Simulation summary

Compound  Symmetry  System  Functional  Remark  Result
Sb8Se3S9  P-1  -  HSE06+D3  -  magnetic moment 0.0 μB per atom
Ca5YWO5NF6  P1  -  r²SCAN+rVV10  -  theoretical band gap 3.6 eV
trigonal NiCuSn2  P-3m1  -  r2SCAN  -  shear modulus 46 GPa; Young's modulus 122 GPa
Ba2SrZrW2O5N4  Cc  -  r²SCAN+rVV10  -  theoretical band gap 1.2 eV
tetragonal InAlTe2  I4/mcm  -  HSE06  -  theoretical least direct gap 0.35 eV; theoretical band gap with spin-orbit coupling 0.25 eV; density 5.33 g/cm³; energy above competing phases 4 meV/atom
RbSiF5  P21/c  (001) surface  r²SCAN+rVV10  -  ionization energy 8.4 eV
Sr4AgTa3O12  P21/c  (10-1) surface  r2SCAN  -  surface energy 0.8 J/m²
Zn2NiO4  C2/m  -  r2SCAN  -  theoretical band gap 0.2 eV
Sc6ThHf7N14  R-3  -  r2SCAN  -  shear modulus 165 GPa; Young's modulus 402 GPa
triclinic Ba2Ru7O18  P-1  -  r2SCAN  -  volume 12 Å³ per atom
monoclinic In4SnSe2S6  Cm  -  r2SCAN  -  bulk modulus 55 GPa
(001) monoclinic Ba3SrC6 surface  Cm  -  r²SCAN+rVV10  may be polar  surface energy 0.7 J/m²